First-principles data

Y4Ru3Pd (P4/mmm) by DFT-r2SCAN -> PDOS(E_F) of yttrium 4d orbitals per eV per atom of Y 0.40, PDOS(E_F) of ruthenium 4d orbitals per eV per atom of Ru 0.43, PDOS(E_F) of palladium 4d orbitals per eV per atom of Pd 0.097
hexagonal Sc3CuGa5 (P-62m) by DFT-r2SCAN -> PDOS(E_F) of scandium 3d orbitals per eV per atom of Sc 0.73, PDOS(E_F) of copper 3d orbitals per eV per atom of Cu 0.18, PDOS(E_F) of gallium 4s orbitals per eV per atom of Ga 0.093, PDOS(E_F) of gallium 4p orbitals per eV per atom of Ga 0.23
tetragonal Sc3Ru2Cd (P4/mmm) by DFT-r2SCAN -> PDOS(E_F) of scandium 3d orbitals per eV per atom of Sc 0.54, PDOS(E_F) of ruthenium 4d orbitals per eV per atom of Ru 0.31, PDOS(E_F) of cadmium 4d orbitals per eV per atom of Cd 0.014
cubic Sc2IrPt (Fm-3m) by DFT-r2SCAN -> PDOS(E_F) of scandium 3d orbitals per eV per atom of Sc 0.33, PDOS(E_F) of iridium 5d orbitals per eV per atom of Ir 0.47, PDOS(E_F) of platinum 5d orbitals per eV per atom of Pt 0.32
orthorhombic YZr5In6 (Immm) by DFT-r2SCAN -> PDOS(E_F) of yttrium 4d orbitals per eV per atom of Y 0.71, PDOS(E_F) of zirconium 4d orbitals per eV per atom of Zr 0.97, PDOS(E_F) of indium 5s orbitals per eV per atom of In 0.029, PDOS(E_F) of indium 5p orbitals per eV per atom of In 0.20
Mg2CrRh9 (P4/mmm) by DFT-r2SCAN -> PDOS(E_F) of chromium 3d orbitals per eV per atom of Cr 0.86, PDOS(E_F) of rhodium 4d orbitals per eV per atom of Rh 0.98
tetragonal Ca2LaGaO (P4/mmm) by DFT-r2SCAN -> PDOS(E_F) of calcium 3d orbitals per eV per atom of Ca 0.18, PDOS(E_F) of lanthanum 5d orbitals per eV per atom of La 0.29, PDOS(E_F) of lanthanum 4f orbitals per eV per atom of La 0.023, PDOS(E_F) of gallium 4s orbitals per eV per atom of Ga 0.001, PDOS(E_F) of gallium 4p orbitals per eV per atom of Ga 0.095, PDOS(E_F) of oxygen 2p orbitals per eV per atom of O 0.002
orthorhombic Ag4In (Fdd2) by DFT-r2SCAN -> PDOS(E_F) of silver 4d orbitals per eV per atom of Ag 0.038, PDOS(E_F) of indium 5s orbitals per eV per atom of In 0.079, PDOS(E_F) of indium 5p orbitals per eV per atom of In 0.53
tetragonal Y2PdGa7 (P4mm) by DFT-r2SCAN -> PDOS(E_F) of yttrium 4d orbitals per eV per atom of Y 0.34, PDOS(E_F) of palladium 4d orbitals per eV per atom of Pd 0.11, PDOS(E_F) of gallium 4s orbitals per eV per atom of Ga 0.039, PDOS(E_F) of gallium 4p orbitals per eV per atom of Ga 0.15
hexagonal Sc3Pd2PtGa3 (P-62m) by DFT-r2SCAN -> PDOS(E_F) of scandium 3d orbitals per eV per atom of Sc 1.03, PDOS(E_F) of palladium 4d orbitals per eV per atom of Pd 0.17, PDOS(E_F) of platinum 5d orbitals per eV per atom of Pt 0.33, PDOS(E_F) of gallium 4s orbitals per eV per atom of Ga 0.021, PDOS(E_F) of gallium 4p orbitals per eV per atom of Ga 0.82
orthorhombic LaAc3N4 (Cmmm) by DFT-r2SCAN -> PDOS(E_F) of lanthanum 5d orbitals per eV per atom of La 0.017, PDOS(E_F) of lanthanum 4f orbitals per eV per atom of La 0.001, PDOS(E_F) of actinium 6d orbitals per eV per atom of Ac 0.015, PDOS(E_F) of actinium 5f orbitals per eV per atom of Ac 0.001, PDOS(E_F) of nitrogen 2p orbitals per eV per atom of N 0.041
monoclinic La2Co2Al2C (C2/m) by DFT-r2SCAN -> PDOS(E_F) of lanthanum 5d orbitals per eV per atom of La 0.49, PDOS(E_F) of lanthanum 4f orbitals per eV per atom of La 0.057, PDOS(E_F) of cobalt 3d orbitals per eV per atom of Co 0.48, PDOS(E_F) of aluminum 3p orbitals per eV per atom of Al 0.31, PDOS(E_F) of carbon 2p orbitals per eV per atom of C 0.14